trigonal CoAl$_5$ (P3m1), neutral N$_\text{i}$ defect, 48-atom simulation cell / r2SCAN / maximum host-atom displacement Δr$_{max}$: 0.093 Å
tetragonal MgLa$_2$Cu$_2$ (P4/mbm), neutral V$_\text{Cu}$ defect, 30-atom simulation cell / PBEsol / N(E) within ~0.4 eV of E$_F$: 0.955 states/eV per atom
In8Ga4B4As15N (Cm) / B3LYP / calculated electronic gap between occupied and empty levels: 0.123 eV
(1 0 0)-oriented orthorhombic LuInO$_3$ surface (Pnma), d$_{slab}$ = 11.4 Å / r2SCAN / surface energy γ: 1.5 J/m2
VPt8 (I4/mmm), Ti substituting for Pt (next to 10 Pt and 2 V), 1 in 24 / SevenNet-0 (machine-learned potential) / substitutional energy: -3.1 eV
VHfTaC3 (I4mm), (110) surface, 6.6 Å film / r2SCAN+D3(BJ) / N(E) within ~0.2 eV of E$_F$: 0.350 states/eV per atom
WC-type HfS / LDA (remark: doubtful: it includes the strain energy of another functional's geometry) / ΔH$_f$: -1.8 eV/atom
tetragonal HfScNi$_2$Al$_{10}$ (I4/mmm) / HSE06 (remark: doubtful: it includes the strain energy of another functional's geometry) / formation energy referenced to the P4/mmm phases of HfNiAl$_5$ and ScNiAl$_5$: -0.705 meV/atom
tetragonal SrHfO3 (I4/mcm), Ru substituting for Sr, 1 in 6 / rSCAN / calculated electronic gap between occupied and empty levels: 0.881 eV
cubic CoNiAs (F$\bar{4}$3m), Pd$_\text{Co}$ defect, on 1 of 8 sublattice sites / rev-vdW-DF2 / N(E) within ~0.4 eV of E$_F$: 0.749 states/eV per atom
AgBrCl, neutral V$_\text{Ag}$ defect in a sheet, 36-atom simulation cell, with respect to the elemental phases / HSE06 (remark: doubtful: it includes the strain energy of another functional's geometry) / energy of formation: 1.3 eV
(1 0 1)-oriented tetragonal BaIr$_2$B$_2$ surface (I4/mmm), d$_{slab}$ = 7.4 Å / r2SCAN / surface energy γ: 1.4 J/m2
monoclinic CdHg$_3$Mg$_4$S$_2$Se$_6$ (Cm) / r2SCAN / ΔH$_f$: -0.9 eV/atom
(10$\bar{1}$0)-oriented hexagonal LaNi$_2$In surface (P6$_3$/mmc), d$_{slab}$ = 11.5 Å / PBEsol / surface energy γ: 1.5 J/m2
Fe3Al2Si3 (P-1), Zn substituting for Al (15-fold site), 1 in 8 / r2SCAN / substitutional energy: 0.9 eV
Zr3Ni8Al (Cm), Sc substituting for Zr (next to 1 Al, 12 Ni and 3 Zr), 1 in 9 / PBEsol / substitutional energy: -0.1 eV
NiCuC$_4$N$_4$, nanosheet / N12-SX / VBM depth below vacuum: 7.6 eV
(10$\bar{1}$0)-oriented hexagonal BaRh$_2$Sn surface (P6$_3$/mmc), d$_{slab}$ = 3.9 Å / BLYP (remark: doubtful: it includes the strain energy of another functional's geometry) / surface energy γ: 0.9 J/m2
cubic HfCoNiZn (F$\bar{4}$3m) / r2SCAN / unit-cell edge length a: 5.981 Å / volumetric mass density: 11.22 g/cc / mean NN distance: 2.590 Å / mean nearest-neighbour (NN) distance of hafnium for a coordination number of 8: 2.590 Å
celestine (SrSO$_4$) (Pnma), (0 0 1) surface plane, d$_{slab}$ = 6.9 Å / HSE06 / VBM depth below vacuum: 8.3 eV
(1 1 0)-oriented cubic CoNiZnGe surface (F$\bar{4}$3m), d$_{slab}$ = 8.1 Å / HSE12s / N(E) within ~0.2 eV of E$_F$: 0.268 states/eV per atom / spin polarization near the Fermi level: 7.60 % / maximum spin magnetic moment on a single atom: 1.979 Bohr magnetons
BeS (P42/mnm) / PBEsol / threshold energy for strong absorption (10 per micrometer): 5.250 eV / reflectance at 589 nm: 18.09 % / refractive index at 589 nm: 2.480 / optical constant k at λ = 589 nm: 0.000 / refractive index at 193 nm: 3.757 / optical constant k at λ = 193 nm: 1.984
(1 0 0)-oriented tetragonal CoPdNi$_2$ surface (I$\bar{4}$m2), d$_{slab}$ = 5.4 Å / PBEsol / work function: 4.9 eV
Mg4IrCu3 (P4/mmm), neutral Mg-on-Cu antisite (site 3 of 3), 32-atom cell, from the pure elements / vdW-DF-cx (remark: doubtful: it includes the strain energy of another functional's geometry) / energy of formation: 0.8 eV
trigonal CuI (P$\bar{3}$m1), nanosheet, 1L / rVV10 / cleavage energy E$_{cl}$: 0.3 J/m2
CaGa2P2O7 (R32) / MACE-MPA-0 (machine-learned potential) / ΔH$_f$: -2.1 eV/atom
Ge2S3Te, sheet / r2SCAN / mean NN distance: 2.460 Å / vertical distance between the top and bottom atoms: 3.801 Å / unit-cell edge length a: 3.454 Å / b: 12.37 Å / mean nearest-neighbour (NN) distance of tellurium for a coordination number of 3: 2.800 Å
tetragonal Co$_2$WSi$_2$ (I4/mmm) / r2SCAN / N(E) within ~0.2 eV of E$_F$: 0.663 states/eV per atom
(1 0 1)-oriented tetragonal Fe$_2$Pt$_2$Ni$_3$ surface (I4/mmm), d$_{slab}$ = 7.8 Å / r2SCAN / N(E) within ~0.2 eV of E$_F$: 0.921 states/eV per atom / spin polarization near the Fermi level: -58.38 % / maximum spin magnetic moment on a single atom: 3.107 Bohr magnetons
orthorhombic AgNCO (Cmcm), Sc$_\text{Ag}$ defect, Sc doping level: 8.33% / r2SCAN+rVV10 / b: 10.78 Å / c-axis lattice parameter: 6.138 Å / average nearest-neighbor distance at the 2-coordinate dopant site: 2.178 Å
CaIrGa3 (I4mm), (100) surface, 8.4 Å film / r2SCAN-L / work function: 3.5 eV
monoclinic Sn$_4$Si$_4$CGe$_7$ (Cm) / PBEsol / incompressibility: 69 GPa